W (wolfram) (Im-3m), ordered alloy formed by replacing 1 out of every 16 W atoms with Mn, neutral W15Mn cell of symmetry Pm-3m, in tension along [100], other stresses relaxed; RPBE; true tensile stress (at 1% tensile strain) 3.53 GPa; true tensile stress (at 2.5% tensile strain) 8.32 GPa; true tensile stress (at 5% tensile strain) 15.0 GPa; true tensile stress (at 7.5% tensile strain) 20.0 GPa; true tensile stress (at 10% tensile strain) 23.1 GPa; true tensile stress (at 12.5% tensile strain) 24.5 GPa
WC (tungsten monocarbide) (P-6m2), WC-type structure, under a constant hydrostatic pressure of 4 GPa, in tension along [2-1-10], other stresses relaxed, stress and strain counted from the hydrostatic state; r2SCAN; true tensile stress (at 15% tensile strain) 61.1 GPa; true tensile stress (at 17.5% tensile strain) 65.6 GPa; true tensile stress (at 20% tensile strain) 68.9 GPa; true tensile stress (at 22.5% tensile strain) 70.3 GPa; true tensile stress (at 25% tensile strain) 70.3 GPa; true tensile stress (at 27.5% tensile strain) 69.7 GPa
CoAl (cobalt monoaluminide) (Pm-3m), under a constant hydrostatic pressure of 4 GPa, in tension along [100], other stresses relaxed, stress and strain counted from the hydrostatic state; r2SCAN (remark: run without spin, though a magnetic state lies lower at the highest stress; past the first instability in r2SCAN); true tensile stress (at 27.5% tensile strain) 26.5 GPa; true tensile stress (at 30% tensile strain) 28.5 GPa; true tensile stress (at 32.5% tensile strain) 31.0 GPa; true tensile stress (at 35% tensile strain) 33.9 GPa; true tensile stress (at 37.5% tensile strain) 36.8 GPa; true tensile stress (at 40% tensile strain) 39.5 GPa
WSe2 (tungsten(IV) selenide) (P6_3/mmc), 2H polytype, in tension along [0001], other stresses relaxed; optB88-vdW; true tensile stress (at 5% tensile strain) 1.26 GPa; true tensile stress (at 7.5% tensile strain) 1.49 GPa; true tensile stress (at 8.8% tensile strain) 1.55 GPa; true tensile stress (at 10% tensile strain) 1.59 GPa
Ru (elemental ruthenium) (Fm-3m), under a constant hydrostatic pressure of 8 GPa, in tension along [100], other stresses relaxed, stress and strain counted from the hydrostatic state; RPBE; true tensile stress (at 1% tensile strain) 3.26 GPa; true tensile stress (at 2.5% tensile strain) 8.02 GPa; true tensile stress (at 5% tensile strain) 16.2 GPa; true tensile stress (at 7.5% tensile strain) 24.0 GPa
NiAl3 (nickel trialuminide) (Pnma), cementite-type structure, axes c < a < b, in tension along [100], other stresses relaxed; RPBE; true tensile stress (at 1% tensile strain) 1.34 GPa; true tensile stress (at 2.5% tensile strain) 3.48 GPa; true tensile stress (at 5% tensile strain) 6.90 GPa; true tensile stress (at 7.5% tensile strain) 9.37 GPa; true tensile stress (at 10% tensile strain) 10.6 GPa; true tensile stress (at 11.4% tensile strain) 10.6 GPa
TaAl3 (I4/mmm), D022 structure, in tension along [111], other stresses relaxed; RPBE (remark: past the first instability in r2SCAN); true tensile stress (at 15% tensile strain) 18.4 GPa; true tensile stress (at 17.5% tensile strain) 18.8 GPa; true tensile stress (at 20% tensile strain) 19.1 GPa; true tensile stress (at 22.5% tensile strain) 19.4 GPa; true tensile stress (at 25% tensile strain) 19.4 GPa; true tensile stress (at 27.5% tensile strain) 19.2 GPa
InP (indium monophosphide) (F-43m), ordered alloy formed by replacing 1 out of every 8 P atoms with Te, neutral In8P7Te cell of symmetry F-43m, in tension along [111], other stresses relaxed; r2SCAN; true tensile stress (at 15% tensile strain) 9.55 GPa; true tensile stress (at 16.7% tensile strain) 9.76 GPa; true tensile stress (at 17.5% tensile strain) 9.76 GPa; true tensile stress (at 18.8% tensile strain) 9.46 GPa; true tensile stress (at 20% tensile strain) 8.60 GPa
Mo (Im-3m), ordered alloy with Pd on 1 of 16 Mo sites, neutral Mo15Pd cell of symmetry Pm-3m, in tension along [100], other stresses relaxed; r2SCAN; true tensile stress (at 12.5% tensile strain) 23.4 GPa; true tensile stress (at 15% tensile strain) 22.3 GPa
RuSi (ruthenium monosilicide) (Pm-3m), in tension along [210], other stresses relaxed; RPBE (remark: past the first instability in r2SCAN); true tensile stress (at 7.5% tensile strain) 17.5 GPa; true tensile stress (at 10% tensile strain) 21.3 GPa; true tensile stress (at 12.5% tensile strain) 23.6 GPa; true tensile stress (at 15% tensile strain) 24.9 GPa; true tensile stress (at 17.5% tensile strain) 25.4 GPa; true tensile stress (at 20% tensile strain) 24.6 GPa
GaSb (gallium(III) antimonide) (F-43m), in uniaxial strain normal to (100), lateral lattice held; PBEsol; true tensile stress (at 36% tensile strain) 12.7 GPa; true tensile stress (at 39% tensile strain) 12.4 GPa
Co (cobalt metal) (P6_3/mmc), in uniaxial strain normal to (10-10), lateral lattice held; r2SCAN; true tensile stress (at 1.2% tensile strain) 3.93 GPa; true tensile stress (at 3% tensile strain) 9.52 GPa; true tensile stress (at 6% tensile strain) 17.0 GPa; true tensile stress (at 9% tensile strain) 21.6 GPa; true tensile stress (at 12% tensile strain) 24.3 GPa
NbAl3 (niobium trialuminide) (I4/mmm), D022 structure, under a constant hydrostatic pressure of 8 GPa, in tension along [001], other stresses relaxed, stress and strain counted from the hydrostatic state; RPBE; true tensile stress (at 1% tensile strain) 2.86 GPa; true tensile stress (at 2.5% tensile strain) 6.98 GPa; true tensile stress (at 5% tensile strain) 13.3 GPa; true tensile stress (at 7.5% tensile strain) 18.9 GPa; true tensile stress (at 10% tensile strain) 23.8 GPa; true tensile stress (at 12.5% tensile strain) 27.7 GPa
BP (boron monophosphide) (F-43m), in tension along [100], other stresses relaxed; r2SCAN; true tensile stress (at 1% tensile strain) 3.37 GPa; true tensile stress (at 2.5% tensile strain) 8.41 GPa; true tensile stress (at 5% tensile strain) 16.7 GPa; true tensile stress (at 7.5% tensile strain) 24.7 GPa; true tensile stress (at 10% tensile strain) 32.3 GPa; true tensile stress (at 12.5% tensile strain) 39.4 GPa
BAs (F-43m), under a constant hydrostatic pressure of 4 GPa, in tension along [100], other stresses relaxed, stress and strain counted from the hydrostatic state; r2SCAN; true tensile stress (at 1% tensile strain) 2.77 GPa; true tensile stress (at 2.5% tensile strain) 6.90 GPa; true tensile stress (at 5% tensile strain) 13.8 GPa; true tensile stress (at 7.5% tensile strain) 20.5 GPa; true tensile stress (at 10% tensile strain) 26.9 GPa; true tensile stress (at 12.5% tensile strain) 33.0 GPa
Al3Sc (Pm-3m), L12 structure, in uniaxial strain normal to (100), lateral lattice held; RPBE (remark: past the first instability in r2SCAN); true tensile stress (at 33% tensile strain) 16.2 GPa; true tensile stress (at 36% tensile strain) 15.8 GPa
GeTe (R3m), polar rhombohedral structure, in tension along [10-11], other stresses relaxed; RPBE; true tensile stress (at 12.5% tensile strain) 0.78 GPa
Ti2N (dititanium nitride) (P4_2/mnm), anti-rutile-type structure, in tension along [001], other stresses relaxed; RPBE; true tensile stress (at 15% tensile strain) 31.3 GPa; true tensile stress (at 17.5% tensile strain) 33.3 GPa; true tensile stress (at 20% tensile strain) 34.8 GPa; true tensile stress (at 22.5% tensile strain) 35.7 GPa; true tensile stress (at 25% tensile strain) 36.3 GPa; true tensile stress (at 27.5% tensile strain) 36.4 GPa
Ge3N4 (trigermanium tetranitride) (P6_3/m), β-Si3N4-type structure, in tension along [2-1-10], other stresses relaxed; r2SCAN; true tensile stress (at 15% tensile strain) 33.6 GPa; true tensile stress (at 17.5% tensile strain) 37.1 GPa; true tensile stress (at 18.8% tensile strain) 38.4 GPa; true tensile stress (at 19.4% tensile strain) 38.6 GPa
BeSe (beryllium selenide) (F-43m), in tension along [110], other stresses relaxed; RPBE; true tensile stress (at 1% tensile strain) 1.27 GPa; true tensile stress (at 2.5% tensile strain) 3.02 GPa; true tensile stress (at 5% tensile strain) 5.61 GPa; true tensile stress (at 7.5% tensile strain) 7.79 GPa; true tensile stress (at 10% tensile strain) 9.61 GPa; true tensile stress (at 12.5% tensile strain) 11.1 GPa
BN (boron nitride) (P6_3/mmc), layered hexagonal structure, in tension along [10-10], other stresses relaxed; r2SCAN+rVV10; true tensile stress (at 1% tensile strain) 8.69 GPa; true tensile stress (at 2.5% tensile strain) 21.0 GPa; true tensile stress (at 5% tensile strain) 40.2 GPa; true tensile stress (at 7.5% tensile strain) 56.8 GPa; true tensile stress (at 10% tensile strain) 70.7 GPa; true tensile stress (at 12.5% tensile strain) 81.7 GPa
NiSi2 (nickel disilicide) (Fm-3m), fluorite-type structure, in tension along [110], other stresses relaxed; PBEsol; true tensile stress (at 15% tensile strain) 18.0 GPa
P (elemental phosphorus) (Cmce), black-phosphorus-type structure, axes a < c < b, in tension along [001], other stresses relaxed; optB88-vdW; true tensile stress (at 15% tensile strain) 5.52 GPa; true tensile stress (at 17.5% tensile strain) 6.04 GPa; true tensile stress (at 20% tensile strain) 6.60 GPa; true tensile stress (at 22.5% tensile strain) 6.96 GPa; true tensile stress (at 25% tensile strain) 7.12 GPa; true tensile stress (at 27.5% tensile strain) 7.21 GPa
Ge (germanium) (P6_3/mmc), hexagonal-diamond structure, in tension along [10-10], other stresses relaxed; r2SCAN; true tensile stress (at 1% tensile strain) 1.40 GPa; true tensile stress (at 2.5% tensile strain) 3.41 GPa; true tensile stress (at 5% tensile strain) 6.32 GPa; true tensile stress (at 7.5% tensile strain) 8.93 GPa; true tensile stress (at 10% tensile strain) 11.0 GPa; true tensile stress (at 12.5% tensile strain) 12.5 GPa
TiO2 (P42/mnm), rutile-type structure, in tension along [001], other stresses relaxed; RPBE (remark: past the first instability in r2SCAN); true tensile stress (at 30% tensile strain) 41.4 GPa; true tensile stress (at 32.5% tensile strain) 41.8 GPa; true tensile stress (at 35% tensile strain) 41.8 GPa; true tensile stress (at 37.5% tensile strain) 41.6 GPa; true tensile stress (at 40% tensile strain) 41.2 GPa; true tensile stress (at 42.5% tensile strain) 40.6 GPa
SiO2 (P42/mnm), rutile-type structure, in tension along [001], other stresses relaxed; PBEsol (remark: past the first instability in r2SCAN); true tensile stress (at 32.5% tensile strain) 60.9 GPa
CuZn (Pm-3m), in tension along [111], other stresses relaxed; r2SCAN; true tensile stress (at 1% tensile strain) 2.47 GPa; true tensile stress (at 2.5% tensile strain) 5.53 GPa
RhAl (rhodium aluminide) (Pm-3m), in tension along [100], other stresses relaxed; r2SCAN (remark: past the first instability in r2SCAN); true tensile stress (at 27.5% tensile strain) 28.7 GPa; true tensile stress (at 30% tensile strain) 30.6 GPa; true tensile stress (at 32.5% tensile strain) 32.6 GPa; true tensile stress (at 35% tensile strain) 34.7 GPa; true tensile stress (at 37.5% tensile strain) 36.8 GPa; true tensile stress (at 40% tensile strain) 38.7 GPa
HfC (hafnium(IV) carbide) (Fm-3m), in tension along [100], other stresses relaxed; RPBE (remark: past the first instability in r2SCAN); true tensile stress (at 10% tensile strain) 25.6 GPa; true tensile stress (at 12.5% tensile strain) 27.9 GPa; true tensile stress (at 15% tensile strain) 29.3 GPa; true tensile stress (at 17.5% tensile strain) 30.0 GPa; true tensile stress (at 20% tensile strain) 30.1 GPa; true tensile stress (at 22.5% tensile strain) 29.9 GPa
SiC (carborundum) (F-43m), under a constant hydrostatic tension of 2 GPa, in tension along [100], other stresses relaxed, stress and strain counted from the hydrostatic state; PBEsol; true tensile stress (at 1% tensile strain) 3.21 GPa; true tensile stress (at 2.5% tensile strain) 8.19 GPa; true tensile stress (at 5% tensile strain) 16.9 GPa; true tensile stress (at 7.5% tensile strain) 25.8 GPa; true tensile stress (at 10% tensile strain) 34.8 GPa; true tensile stress (at 12.5% tensile strain) 43.6 GPa
AlAs (aluminium arsenide) (F-43m), in uniaxial strain normal to (100), lateral lattice held; RPBE; true tensile stress (at 36% tensile strain) 20.0 GPa; true tensile stress (at 39% tensile strain) 19.9 GPa; true tensile stress (at 42% tensile strain) 19.6 GPa
WS2 (tungsten(IV) sulfide) (P6_3/mmc), 2H polytype, in tension along [0001], other stresses relaxed; r2SCAN+rVV10; true tensile stress (at 12.5% tensile strain) 1.74 GPa